Simulation summary

When NiRh4Ga5 (space group #123) is calculated with DFT-r2SCAN, the reflectance at 450 nm is 46 %, the reflectance at 550 nm is 46 %, the reflectance at 633 nm is 46 % and the reflectance at 650 nm is 47 %. When Cu3Ag3Zn2 (space group #38) is calculated with DFT-r2SCAN, the reflectance at 450 nm is 63 %, the reflectance at 550 nm is 83 %, the reflectance at 633 nm is 90 % and the reflectance at 650 nm is 90 %. When CrN (space group P-6m2) is calculated with DFT-r2SCAN, the reflectance at 450 nm is 44 %, the reflectance at 550 nm is 46 %, the reflectance at 633 nm is 47 % and the reflectance at 650 nm is 47 %. We ran DFT-r2SCAN on La2RuAg (space group #10) and found that its reflectance at 450 nm is 53 %, its reflectance at 550 nm is 56 %, its reflectance at 633 nm is 60 % and its reflectance at 650 nm is 60 %. We ran DFT-r2SCAN on SmCu4Ag (space group F-43m) and found that its reflectance at 450 nm is 50 %, its reflectance at 550 nm is 59 %, its reflectance at 633 nm is 59 % and its reflectance at 650 nm is 59 %. We ran r2SCAN+rVV10 on La2NiBi4 (space group #115) and found that its reflectance at 450 nm is 41 %, its reflectance at 550 nm is 39 %, its reflectance at 633 nm is 43 % and its reflectance at 650 nm is 47 %. When Pt4AuIn (space group #11) is calculated with DFT-r2SCAN, the reflectance at 450 nm is 57 %, the reflectance at 550 nm is 61 %, the reflectance at 633 nm is 66 % and the reflectance at 650 nm is 66 %. We ran DFT-r2SCAN on SmRu4B4 (space group #142) and found that its reflectance at 450 nm is 53 %, its reflectance at 550 nm is 56 %, its reflectance at 633 nm is 57 % and its reflectance at 650 nm is 57 %. We ran DFT-r2SCAN on YNiSi (space group #109) and found that its reflectance at 450 nm is 40 %, its reflectance at 550 nm is 60 %, its reflectance at 633 nm is 62 % and its reflectance at 650 nm is 62 %. When Y4Rh5In (space group #123) is calculated with DFT-r2SCAN, the reflectance at 450 nm is 33 %, the reflectance at 550 nm is 45 %, the reflectance at 633 nm is 52 % and the reflectance at 650 nm is 53 %. When NaCl-type ErAs is calculated with DFT-r2SCAN, the reflectance at 450 nm is 35 %, the reflectance at 550 nm is 36 %, the reflectance at 633 nm is 38 % and the reflectance at 650 nm is 38 %. We ran DFT-r2SCAN on LaY2Ni4Al2 (space group #12) and found that its reflectance at 450 nm is 51 %, its reflectance at 550 nm is 55 %, its reflectance at 633 nm is 57 % and its reflectance at 650 nm is 58 %. When Pt3Cu2Au (space group #70) is calculated with DFT-r2SCAN, the reflectance at 450 nm is 60 %, the reflectance at 550 nm is 65 %, the reflectance at 633 nm is 69 % and the reflectance at 650 nm is 69 %. We ran r2SCAN+rVV10 on Zr2Te3 (space group #12) and found that its reflectance at 450 nm is 29 %, its reflectance at 550 nm is 31 %, its reflectance at 633 nm is 37 % and its reflectance at 650 nm is 38 %. We ran DFT-r2SCAN on Ca2Ni2In (space group #15) and found that its reflectance at 450 nm is 52 %, its reflectance at 550 nm is 60 %, its reflectance at 633 nm is 61 % and its reflectance at 650 nm is 62 %. We ran DFT-r2SCAN on LaTa4Ge2 (space group #65) and found that its reflectance at 450 nm is 47 %, its reflectance at 550 nm is 49 %, its reflectance at 633 nm is 51 % and its reflectance at 650 nm is 52 %.